At the DFT-r2SCAN level, a Zn atom (bonded to 4 O; to 5 O without the defect; 2.61 Å from the defect) at an O vacancy holding one H (charge +1; as H on metal; the missing O was bonded to 1 In, 1 Ga and 2 Zn; nearest metals Ga at 1.9 Å, Zn at 2.0 Å, In at 2.3 Å, Zn at 2.6 Å and Ga at 3.5 Å) in reduced-density amorphous InGaZnO4 (ρ = 5.53 g cm⁻³) (remark: such values missed their lab check; a learned potential made the glass) shows an electric quadrupole interaction constant C_Q(⁶⁷Zn) of -8.5 MHz and a η (EFG) of 0.19. At the r2SCAN on r2SCAN+rVV10 geometries level, a surface O atom (bonded to Si, and to Si of the adsorbate; level with the adsorbate-free surface's top heavy atom) beside the adsorbed product of the step O-SiMe2(NMe2)* + H → O-SiMe(NMe2)(CH2)* + H2 (earlier: SiMe2(NMe2)2 binds at O-H and loses NMe2 as HNMe2) on α-cristobalite SiO2(101) with 4.9 single silanols per nm² (coverage 0.61 per nm²) (remark: the product may have lower forms) shows an initial-state Bader charge of O (no core hole) of -1.63 e and a net Bader charge of the core-ionized oxygen atom, core-hole charge included of -0.91 e. According to harmonic transition-state theory on RPBE//rev-vdW-DF2, the Langmuir–Hinshelwood step cyclo[C(CHCH3)CHCHCHCHCH](a) + O(a) → cyclo[C(CHCH2)CHCHCHCHCH](a) + OH(a) over Ru(0001) has a log₁₀(k1/s⁻¹), forward step, per site with θ = 1 for each adsorbed reactant, T = 200 °C of -4.7, a log₁₀(k1/s⁻¹), forward step, per site with θ = 1 for each adsorbed reactant, T = 300 °C of -1.7, a log₁₀(k1/s⁻¹), forward step, per site with θ = 1 for each adsorbed reactant, T = 400 °C of 0.4 and a log₁₀(k_−1/s⁻¹), reverse step, per site with θ = 1 for each reacting adsorbate, T = 300 °C of 2.7. According to CCSD(T)//ωB97X-D3(BJ), the reaction GeCl2(OH2)(g) + e⁻ → GeCl2(g) + H2O⁺(g) + 2e⁻ (remark: not checked against measurements) has a thermodynamic energy threshold E_thr at 0 K of 13.03 eV. According to transition-state theory on ωB97M-V//r2SCAN+rVV10, butanethiol adsorbed on Si(100)-(2×1) with one Si–OH and one Si–H per dimer and all Si–OH sites along the same edge of the row (1.18 nm² cell, gas at 10 Pa) (remark: not checked against measurements) has a common logarithm of the fraction of sites occupied by the intact molecule at equilibrium at 250 °C, disregarding reactions of -8.3. At the DFT-PBEsol level, the step edge parallel to [1-11] between (110) terraces of AlNi (Pm-3m) (unreconstructed, one layer high, from the vicinal (3 2 -1) surface with terraces 5.8 Å wide, for the Ni atom with 8 neighbours within 2.98 Å) shows an outward relaxation perpendicular to the vicinal surface relative to the bulk-terminated position of -0.22 Å, an average bond length change relative to bulk of -3.6 % and a centre of the occupied d band (εd − EF) of -1.80 eV. According to ωB97M-V, the gas-phase reaction As(OEt)3 + H2O → As(OH)(OEt)2 + EtOH (remark: not checked against measurements; the barrier from the reactants' complex may be much higher) has a single-step enthalpy of the transition state relative to separated reactants at 298 K of 95.2 kJ mol⁻¹, a Δ‡G (one step, 298 K, 1 bar, from separated reactants) of 147 kJ mol⁻¹, a Δ‡G (one step, 500 K, 1 bar, from separated reactants) of 181 kJ mol⁻¹, a Δ‡G (one step, 700 K, 1 bar, from separated reactants) of 214 kJ mol⁻¹ and an activation entropy at 298 K and 1 bar for a single step, relative to separated reactants of -173 J/(mol K). At the HSE06 ΔSCF on r2SCAN geometries level, a complex of Si incorporated on the Hf sublattice and an O monovacancy in baddeleyite-type HfO2 (charge +2, on the O site with 3 Hf at 2.04 to 2.14 Å and the O site with 4 Hf at 2.14 to 2.25 Å, atom: Si with 4 O at 1.67 to 1.70 Å, part of the defect) (remark: such values missed their lab check; the frozen core may make Si's shifts 10 to 20% too large) shows a Si 2p BE shift referenced to the silicon-on-hafnium defect with charge 0 of 0.29 eV. At the DFT-r2SCAN level, Ga-vacancy-assisted migration of Ga-site Ge in zinc-blende GaAs (F-43m) (path: the lowest for long-range travel, charge -2) shows an E_mig of 2.22 eV. According to ωB97M-V/SMD//B3LYP-D4 with no outer waters, the aqueous conversion of [Ti(H3SiO4)(OH)5]²⁻ (octahedral, singlet, ligand bound by 1 O, protonated at O ×3) to [TiO(H2SiO4)(OH)2]²⁻ (tetrahedral, singlet, ligand bound by 1 O, protonated at O ×2) (balanced by liquid water; ligand, in any protonation state: silicate) (remark: not checked against measurements) has a standard Gibbs free energy change at 25 °C of -9.0 kJ mol⁻¹. At the RPBE//rev-vdW-DF2 level, the reaction Mo(PhEt)2* → Mo(cyclo[C(CHCH3)CHCHCHCHCH])(PhEt)* + H* on Mo(110) precovered with 1.1 PhEt per nm² (1.75 nm² cell, PhEt: ethylbenzene) shows a difference in gas-referenced transition-state energy between the covered and clean surfaces (covered − clean) of 0.74 eV. At the r2SCAN on r2SCAN+rVV10 geometries level, a surface Ti atom (bonded to 6 Si, and to 2 F of the adsorbate; level with the adsorbate-free surface's top heavy atom) beside intact adsorbed MoF6 on pristine (001) facet of C54-type TiSi2 (coverage 0.64 per nm²) (remark: the thin slab distorts; the surface is metastable, as it has a lower form; partly dissociated, with a bond stretched by over 18%; at best metastable, as a reacted form is lower; a bond of the surface opens) shows an initial-state Bader charge of Ti (no core hole) of 1.51 e and a net Bader charge of the core-ionized titanium atom, core-hole charge included of 1.10 e.